Within DFT (r2SCAN), Sr2DyCu2GaO7 (Ima2) is found to have an average electron effective mass of 1.00 m_0.
Li5SbO4 (P21/m) was studied in DFT (r2SCAN), where its average electron effective mass equals 1.10 m_0.
Within DFT (r2SCAN), Mg7(HPO4)4(PO4)2 (P-1) is found to have an average electron effective mass of 0.49 m_0.
Within DFT (r2SCAN), La2(CN2)NI (Cmmm) is found to have an average electron effective mass of 0.90 m_0.
Within DFT (r2SCAN), YBO3 (Ama2) is found to have an average electron effective mass of 0.61 m_0.
Within DFT (r2SCAN), Zr5Ti7O24 (P2) is found to have an average electron effective mass of 8.70 m_0.
Within r²SCAN+rVV10, Rb3NdBi2Se6 (C2/m) is found to have an average electron effective mass of 0.61 m_0.
Within DFT (r2SCAN), Pb2GdAl3O8 (Pn-3m) is found to have an average electron effective mass of 0.78 m_0.